## elementary step SiI3N(C(CH3)(NCH3))(CH3)* → I* + SiI2N(C(CH3)(NCH3))(CH3)* on Ni/Si-terminated NiSi(010), axis setting b < a < c
optB88-vdW//rev-vdW-DF2 results
remark: not checked against measurements; a lower, chelated state may have been missed
reaction energy (each species adsorbed separately): -1.56 eV

## reaction Ti(N(CH3)2)3* → Ti(N(CH3)2)2* + N(CH3)2* on Si/Ti-terminated C54-TiSi2(131) (axes a < b < c)
rev-vdW-DF2 results
remark: this method puts whole depositions too far uphill
reaction energy (each species adsorbed separately): -0.16 eV

## NiN* → Ni* + N* on Al-terminated Ni2Al3(10-11)
optB88-vdW//rev-vdW-DF2 results
remark: this method puts whole depositions too far uphill
reaction energy (each species adsorbed separately): -1.73 eV

## the reaction Al(CH3)Cl2* → AlCl2* + CH3* on Al-terminated D023-ZrAl3(110)
r2SCAN+rVV10//rev-vdW-DF2 results
remark: this method puts whole depositions too far uphill
reaction energy (each species adsorbed separately): 0.40 eV